According to GGA-PBEsol, gallium aluminum phosphide (Ga₂AlP₃) in I-4m2 (-1% biaxial strain in the (110) plane) has a strain-induced change in total energy of 1.848 meV atom⁻¹ and an average in-plane stress (tensile positive) of -1.402 GPa.

At the GGA-PBEsol level, AgGaSeTe in Cc (-1.2% biaxial strain in the (001) plane) shows a strain-induced change in total energy of 1.389 meV atom⁻¹ and an average in-plane stress (tensile positive) of -0.660 GPa.

At the BKS (force field) level, alpha-cristobalite silicon(IV) oxide in P4₁2₁2 (+0.75% shear strain between [110] and [001]) shows a strain-induced change in total energy of 0.165 meV atom⁻¹ and a shear stress of 0.534 GPa.

According to PET-OMat-S (machine-learned potential), TlGaBi2 in P4/mmm (+1.6% uniaxial strain along [100]) has a strain-induced change in total energy of 0.747 meV atom⁻¹ and a longitudinal stress in uniaxial tension (+) or compression (−) of 0.517 GPa.

At the PET-OMat-S (machine-learned potential) level, intermetallic TaMoCo₃Ni₃ in Pm (-2.25% biaxial strain in the (001) plane) shows a strain-induced change in total energy of 16.98 meV atom⁻¹ and an average in-plane stress (tensile positive) of -10.41 GPa.

At the GGA-PBEsol level, gallium aluminum arsenide (GaAlAs₂) in R3m (-0.8% biaxial strain in the (0001) plane) shows a strain-induced change in total energy of 1.560 meV atom⁻¹ and an average in-plane stress (tensile positive) of -1.312 GPa.

At the MACE-MPA-0 (machine-learned potential) level, intermetallic Ba₂Sn in Pnma (+4.5% uniaxial strain along [001], other dimensions held) shows a strain-induced change in total energy of 8.722 meV atom⁻¹ and a longitudinal stress in uniaxial tension (+) or compression (−) of 1.353 GPa.

At the GGA-PBEsol level, gallium sesquioxide (Ga₂O₃) in R-3 (+2.4% uniaxial strain along [0001], other dimensions held) shows a strain-induced change in total energy of 4.448 meV atom⁻¹ and a longitudinal stress in uniaxial tension (+) or compression (−) of 5.793 GPa.

At the SevenNet-l3i5 (machine-learned potential) level, hafnium titanium vanadium nitride (HfTiVN₃) in P3m1 (-0.8% biaxial strain in the (11-20) plane) shows a strain-induced change in total energy of 1.279 meV atom⁻¹ and an average in-plane stress (tensile positive) of -2.667 GPa.

According to PBE+D3, SrSnO3 in R-3 (-1% uniaxial strain along [0001]) has a strain-induced change in total energy of 0.531 meV atom⁻¹ and a longitudinal stress in uniaxial tension (+) or compression (−) of -1.157 GPa.

According to MACE-MPA-0+D3(BJ) (machine-learned potential), Al4PSb3 in Pmm2 (+1% biaxial strain in the (001) plane) has a strain-induced change in total energy of 1.296 meV atom⁻¹ and an average in-plane stress (tensile positive) of 0.778 GPa.

According to MACE-MPA-0+D3(BJ) (machine-learned potential), Al₂AsSb in R3m (+0.8% biaxial strain in the (10-10) plane) has a strain-induced change in total energy of 1.186 meV atom⁻¹ and an average in-plane stress (tensile positive) of 0.923 GPa.

At the PET-OMat-S (machine-learned potential) level, a two-dimensional structure of iron monoselenide (FeSe) (+0.8% biaxial strain in its plane) shows a strain-induced change in total energy of 0.849 meV atom⁻¹ and a mean in-plane 2D stress (positive = tensile) of 0.487 N/m.

According to RPBE, aluminum(III) oxide (Al₂O₃) in R-3 (+4.5% shear strain between [1-100] and [0001]) has a strain-induced change in total energy of 5.238 meV atom⁻¹ and a shear stress of 3.922 GPa.

According to AM05, 2H-aluminum monophosphide (+1.12% shear strain between [11-20] and [0001]) has a strain-induced change in total energy of 0.295 meV atom⁻¹ and a shear stress of 0.410 GPa.

At the PET-OMat-S (machine-learned potential) level, tantalum tungsten molybdenum silicide (TaWMo₂Si₈) in Pmmm (+1.5% biaxial strain in the (100) plane, other dimensions held) shows a strain-induced change in total energy of 8.924 meV atom⁻¹ and an average in-plane stress (tensile positive) of 6.678 GPa.